Crystal, Space group, Case, Theory, Remark, Result, experimental value
trigonal Ta10Al6B, P-31m, -, DFT-r2SCAN, -, shear modulus 104 GPa; Young's modulus 263 GPa, -
tetragonal Zn2SnSe4, I-42m, -, DFT-r2SCAN, -, hydrostatic piezoelectric coefficient 0.0 pC/N; largest piezoelectric shear coefficient 4.2 pC/N; largest coupling of a shear thickness vibration 0.4 %, -
tetragonal Sc4Ga2O, I4/mmm, "temperature: 300, grain: 20", Boltzmann equation in PBEsol, "without scattering by electrons; metallic, and in good metals electrons carry most of the heat; the lattice part leaves out scattering by electrons, so may be too high", mean lattice thermal conductivity at 300 K by the Boltzmann equation in PBEsol 6.85 W/(m K); lattice thermal conductivity in its worst direction at 300 K by the Boltzmann equation in PBEsol 2.79 W/(m K); ratio of the best direction's lattice thermal conductivity to the worst's at 300 K by the Boltzmann equation in PBEsol 3.18; mean lattice thermal conductivity in grains of 20 nm at 300 K by the Boltzmann equation in PBEsol 3.40 W/(m K), -
tetragonal Hf2WSi2, P4/mbm, element: Hf, "r²SCAN, harmonic", -, root-mean-square displacement of Hf along one axis at 298 K by r2SCAN 0.057 Å, -
ZrO2, Pca21, -, PBE0, without LO-TO splitting, top optical phonon 735 cm-1, "ZrO2 (monoclinic, P21/c): highest zone-centre phonon = 757 cm⁻¹ (highest Raman-active mode, Raman spectroscopy)"
orthorhombic Ba2UN3, Cmme, -, "r²SCAN with the gap of HSE06, with independent particles", -, film's extinction coefficient k at 193 nm 1.26; film's refractive index n at 193 nm 2.12, -
Hf5Rh2In4, Pbam, (010) surface, DFT-r2SCAN, -, surface energy 1.73 J/m2, -
orthorhombic Hf6PtC4, Cmcm, -, Boltzmann equation in r²SCAN, -, "share of the lattice thermal conductivity that is tunnelling between modes at 300 K by the Boltzmann equation in r2SCAN 1.15 %; mean width of the phonons, as a share of their frequency, at 300 K by the Boltzmann equation in r2SCAN 0.40 %", -
Pb5ZrTi4O15, Cmm2, -, DFT-r2SCAN, -, volume 13.4 Å³/atom, -
rhombohedral Sc2SnP, R-3m, -, DFT-r2SCAN, -, theoretical band gap 0.00 eV, -
alpha-SnO, P4/nmm, -, r²SCAN0, -, theoretical band gap 1.41 eV, "band gap = 0.7 eV (indirect, optical absorption)"
orthorhombic CsLuCdTe3, Cmcm, -, DFT-r2SCAN, -, net moment 0.00 μB/atom, -
Ta3C2, P-3m1, (01-17) surface, DFT-r2SCAN, -, work function 4.00 eV, -
Y4Se3S, I4/mmm, -, DFT-r2SCAN, -, density 5.58 g/cm³; energy above competing phases 22 meV/atom; cohesive energy 5.44 eV/atom; states at Fermi level 0.45 per eV per atom, -
orthorhombic Y4O4S3, Amm2, -, DFT-HSE06, -, theoretical least direct gap 3.13 eV; theoretical band gap with spin-orbit coupling 3.13 eV; density 4.63 g/cm³; energy above competing phases 30 meV/atom, -
alpha-Bi2O2(SeO3), -, -, "r²SCAN, without spin-orbit coupling, over all directions", -, mean electron mass 0.74 m_e, -
(331) Heusler LiNi2Ge surface, -, treated as non-magnetic, DFT-r2SCAN, -, surface energy 1.26 J/m2, -
orthorhombic AgMg2AlS4, Pmn21, temperature: 300, DFT-HSE06, -, lattice thermal conductivity in its best direction at 300 K by the Boltzmann equation in HSE06 3.14 W/(m K); mean lattice thermal conductivity with one isotope of each element at 300 K by the Boltzmann equation in HSE06 3.01 W/(m K); share of the heat-carrying phonons' scattering that is by four-phonon collisions at 300 K by the Boltzmann equation in HSE06 18.1 %; free path beyond which half of the heat is carried at 300 K by the Boltzmann equation in HSE06 108.9 nm; lattice thermal conductivity along a at 300 K by the Boltzmann equation in HSE06 3.13 W/(m K); lattice thermal conductivity along b at 300 K by the Boltzmann equation in HSE06 2.67 W/(m K), -
monoclinic Mg3Al2N4, C2/c, -, r²SCANh, -, theoretical band gap 4.21 eV, -
orthorhombic FeIr2, Immm, -, "r²SCAN+DMFT at 600 K with a fixed double counting, paramagnetic, from the conductivity under 0.5 eV", -, plasma energy of the conductivity under 0.5 eV by DMFT 7.63 eV, -
CaNi5Si2, Immm, -, "phonons alone in r²SCAN, at 300 K", -, "mean free path of electrons at 300 K in r2SCAN, with any correction for spin-orbit coupling 8.3 nm; phonon-limited resistivity at 300 K 18.98 μΩ cm", -
(201) orthorhombic LaCu3Al2 surface, Cmmm, -, DFT-r2SCAN, -, work function 3.72 eV, -
orthorhombic BaAg3Al5, Cmcm, -, DFT-r2SCAN, -, plasma energy in r2SCAN 3.97 eV; resistivity at 300 K of a square wire 8 nm wide in r2SCAN 33.1 μΩ cm; phonon-limited resistivity at 77 K by Ziman's formula in r2SCAN 5.95 μΩ cm; Drude lifetime of the electrons at 300 K in r2SCAN 9.2 fs; rise of the phonon-limited resistivity with temperature at 300 K in r2SCAN 0.360 % per K; ratio of the highest to the lowest resistivity by direction in r2SCAN 2.56, -
Ba4Ir3C5, C2/m, -, DFT-r2SCAN, -, volume 21.4 Å³/atom, -